Computed values

According to r2SCAN, ThTeSe (space group #62) (elements: metals) (remark: another defect is cheaper) has a lowest antisite pair formation energy of 8.37 eV. At the r2SCAN level, ScNi3 (space group #92) (elements: metals) shows a lowest antisite pair formation energy of 0.11 eV. At the r2SCAN level, CoGa4 (space group R-3m) (remark: another defect is cheaper) shows a lowest antisite pair formation energy of 1.95 eV. According to r2SCAN, Na2AuAs (space group Cmcm) (elements: metals) has a lowest antisite pair formation energy of 1.49 eV. According to r2SCAN, LiMn6Si6 (space group #191) (elements: metals) has a lowest antisite pair formation energy of 0.98 eV. According to r2SCAN, LaCo2Al9 (space group I41/amd) has a lowest antisite pair formation energy of 0.87 eV. At the r2SCAN level, orthorhombic LiMgN (elements: metals) shows a lowest antisite pair formation energy of 0.56 eV. At the r2SCAN+rVV10 level, BaGa2Te4 (space group #70) (remark: another defect is cheaper) shows a lowest antisite pair formation energy of 3.32 eV. At the r2SCAN level, CsRhGeSeS3 (space group #148) (elements: metals) shows a lowest antisite pair formation energy of 2.23 eV. At the r2SCAN level, MnCu3 (space group #221) shows a lowest antisite pair formation energy of -0.20 eV. At the r2SCAN level, SrMgSi (space group #129) (elements: metals) shows a lowest antisite pair formation energy of 2.51 eV. According to r2SCAN, B2 ScRh (elements: metals) has a lowest antisite pair formation energy of 4.06 eV. At the r2SCAN level, OsSi2P4 (space group #9) shows a lowest antisite pair formation energy of 3.51 eV. At the r2SCAN level, AgBeGaO3 (space group #160) (elements: metals) shows a lowest antisite pair formation energy of 0.91 eV. According to r2SCAN, La2SnO (space group #63) (elements: metals) has a lowest antisite pair formation energy of 5.79 eV. According to r2SCAN, NaReN2 (space group #160) (elements: metals) has a lowest antisite pair formation energy of 9.88 eV. According to r2SCAN, La2Cu2Se3S (space group P21) (elements: metals) (remark: another defect is cheaper) has a lowest antisite pair formation energy of 2.76 eV. According to r2SCAN, CaCu5-type LaNi5 (space group P6/mmm) (elements: metals) (remark: another defect is cheaper) has a lowest antisite pair formation energy of 4.49 eV. At the r2SCAN level, Ag2MgSiSe3S (space group #8) shows a lowest antisite pair formation energy of 0.17 eV. According to r2SCAN, orthorhombic Cu2GeSe3 has a lowest antisite pair formation energy of 1.17 eV. According to r2SCAN, CaPoO3 (space group Pna21) has a lowest antisite pair formation energy of 0.62 eV. According to r2SCAN, SrMg2Ge2 (space group #139) (elements: metals) has a lowest antisite pair formation energy of 1.97 eV. At the r2SCAN level, La4CuSb4 (space group P42/nmc) (elements: metals) (remark: another defect is cheaper) shows a lowest antisite pair formation energy of 5.06 eV. According to r2SCAN, Cu2HgO4 (space group #88) (elements: metals) has a lowest antisite pair formation energy of 2.44 eV. According to r2SCAN, GdGa (space group #63) (elements: metals) (remark: another defect is cheaper) has a lowest antisite pair formation energy of 2.81 eV. According to r2SCAN, YScSi (space group #139) (elements: metals) has a lowest antisite pair formation energy of 0.94 eV. According to r2SCAN, BaMg5Ge3 (space group Pnma) has a lowest antisite pair formation energy of 2.24 eV. According to r2SCAN, CaNi5 (space group #216) has a lowest antisite pair formation energy of -0.35 eV. At the r2SCAN+rVV10 level, Sc2OsSi (space group #216) (elements: metals) shows a lowest antisite pair formation energy of -0.31 eV. At the r2SCAN level, YCuAl (space group #189) (elements: metals) shows a lowest antisite pair formation energy of 0.77 eV. At the r2SCAN level, LaTiGe (space group P4/nmm) (elements: metals) shows a lowest antisite pair formation energy of 2.64 eV. At the r2SCAN level, tau-MnAl (space group P4/mmm) (elements: metals) shows a lowest antisite pair formation energy of 1.11 eV.